Computed values

Calculations on HgSe<sub>4</sub>TeZn<sub>4</sub> [Imm2] with AM05 yield an effective mass of electrons of 0.06 m_0.
Calculations on HfSiC2 [P3m1] with DFT-PBE yield an a-axis length of 3.319 Å and a c lattice constant of 11.12 Å.
With r2SCAN+rVV10, we obtain for a neutral Li-on-vanadium antisite in AlLi<sub>2</sub>O<sub>4</sub>V [Pmmn] (32-atom supercell) a calculated largest eigenvalue gap in the neighborhood of the Fermi level of 1.360 eV and a calculated energy gap between occupied and unoccupied states of 0.000 eV.
With DFT-r2SCAN, we obtain for HfZr4TiN6 [Cm] an a-axis length of 12.14 Å, a lattice constant b of 3.143 Å and a c lattice constant of 7.680 Å.
Calculations on the (010) surface of TiO2-II [Pbcn] (10.9 Å film) with DFT (LDA) yield an ionization potential (IP) of 7.4 eV. Experiment gives TiO2 (phase not stated) an ionisation energy of 7.3 eV.
With SevenNet-0 (machine-learned potential), we obtain for the ordered Mg<sub>0.8</sub>Zn<sub>0.2</sub>O (010) surface [Immm] (6.3 Å slab) a surface energy γ of 0.8 J/m².
With DFT-PBE, we obtain for the orthorhombic platinum silicide (100) surface [Pnma] (11.3 Å slab) a surface energy γ of 1.5 J/m².
Calculations on ordered InSe<sub>0.5</sub>S<sub>0.5</sub> [R3m] with PET-OMAD-S+D3(BJ) (machine-learned potential) yield an elastic stiffness c44 of 14.65 GPa and a Poisson's ratio (Hill) of 0.275.